Simulation summary

As measured, W2C (phase not stated) has a work function of 4.58 eV (Richardson constant 190 A/cm2K2). When zeta-Fe2N-type ditungsten carbide(102) surface is calculated with r²SCAN, the vacuum work function is 4.83 eV.

We ran r²SCAN on Zr2Al5Si(121) surface [P21/m] and found that its vacuum work function is 4.05 eV.

We ran r2SCAN+rVV10 on SbTe4(11-26) surface [R-3m] and found that its vacuum work function is 4.73 eV.

We ran r²SCAN on Fe2Ni(11-20) surface [P-3m1] and found that its vacuum work function is 4.72 eV.

In the lab, CrB2 (P6/mmm) shows a work function of 3.36 eV (probably effective work function, thermionic emission). When chromium diboride(01-15) surface [R-3m] is calculated with r²SCAN, the vacuum work function is 4.84 eV.

When the (0001) surface of Sc3B3N [R-3m] is calculated with GGA-PBEsol, the vacuum work function is 4.49 eV.

We ran GGA-PBEsol on the (20-21) surface of W2Mo2C3 [P63/mmc] and found that its vacuum work function is 4.93 eV.

We ran r²SCAN on PtAu4(121) surface [I4/m] and found that its vacuum work function is 5.34 eV.

We ran r2SCAN+rVV10 on SnGeSbP(210) surface [P4mm] and found that its vacuum work function is 4.70 eV.

In experiments on TaC (Fm-3m), the work function is 3.8 eV. When tantalum carbide(10-12) surface [P63/mmc] is calculated with r²SCAN, the vacuum work function is 3.78 eV.

We ran r²SCAN on the (210) surface of TaNiB2 [Pnma] (no spin) and found that its vacuum work function is 4.69 eV.

When Y3MgN(210) surface [Pm-3m] is calculated with r²SCAN, the vacuum work function is 2.88 eV.